[r²SCAN on r²SCAN+rVV10 geometries] bare Rh(111), surface Rh atom (bonded to 9 Rh, and to O of the adsorbate; 0.1 Å above the adsorbate-free surface's top heavy atom) beside intact adsorbed SiMe3(OMe), coverage 1.01 per nm²: Bader effective charge of rhodium in the ground state = 0.09 e, Q_Bader of Rh (final state, incl. core-hole charge) = -0.03 e
[RPBE//rev-vdW-DF2] reaction SiI₂OH* → SiI₂* + OH* on Ru/Si-terminated CsCl-type RuSi(110) (remark: the top lies below the separated reactants or products): forward activation barrier from the adsorbed reactant = 1.09 eV
[ωB97M-V//PBE0-D3(BJ) in PySCF] gas-phase reaction InH2(OEt) → InH + EtOH (remark: not checked against measurements): reaction enthalpy ΔHr at T = 298 K = 39.3 kJ/mol
[r²SCAN+rVV10] SiO₂(0001) (α-quartz, 9.7 geminal SiOH/nm²), etch step (*O)2SiF(OH) + HCl(g) → (*O)2SiClF + H2O(g) (HCl replacing OH), cell area 1.44 nm² (remark: not checked against measurements): adsorption energy E_ads before reaction (negative = exothermic) = -0.30 eV, reaction energy from separated reactants to separated products = 0.66 eV, E(adsorbed products) − E(separated reactants) = 0.11 eV, desorption energy E_des of the volatile product = 0.55 eV
[HISS] an O vacancy near the interface of HfO2 on Ge(001), 5.8 Å into the amorphous HfO2 from interface 2, the lower (001) face of Ge against HfO2, at a site bonded to 4 Hf (remark: one site in one model; shallow levels aren't counted; includes a wider rearrangement of the stack; a lower structure may be missing): charge state of lowest formation energy over the whole Ge band gap = 2 e
[RPBE//rev-vdW-DF2] decomposition of surface-bound SiI(CH₃)₃ to surface-bound Si(CH₃)₃ and iodine adatom on Mo(110) (remark: not checked against measurements): ΔE_rxn (species adsorbed separately) = -1.30 eV
[RPBE//r²SCAN+rVV10] hydrogen-covered Si₀.₇₅Ge₀.₂₅ (001) surface with 2×1 periodicity, apart from the reaction site, with in-plane lattice constrained to silicon (ε = −1.0%), reaction SiH2Cl2(g) → SiH2Cl* + Cl* (dissociative adsorption) at the two atoms of one dimer (bare Ge and bare Ge), 2.36 nm² supercell (remark: r2SCAN+rVV10 missed its lab check on barriers; one random arrangement of the alloy): activation barrier from the adsorbed state = 0.50 eV, relative energy of the transition state (zero = separated reactants) = 0.58 eV, activation energy for the back reaction = 1.38 eV, overall kinetic barrier (largest cumulative energy climb between any state and a later one) = 0.58 eV
[DFT (r2SCAN)] amorphous oxide of In and Ga in the atomic ratio 2:1, O atom (bonded to 2 In and 1 Ga; 2.92 Å from the defect) at interstitial H (charge -1; as a hydroxyl; nearest metals In at 2.4 Å, In at 2.5 Å, In at 2.6 Å, Ga at 2.8 Å and In at 3.1 Å) (remark: such values missed their lab check; a learned potential made the glass; the structure isn't a minimum in HSE06; it may ionize in a larger cell; metals trap two of the electrons, and in HSE06 such forms are almost never as stable as charge +1): ¹⁷O quadrupole coupling constant (C_Q) = 3.64 MHz, quadrupole asymmetry parameter η = 0.43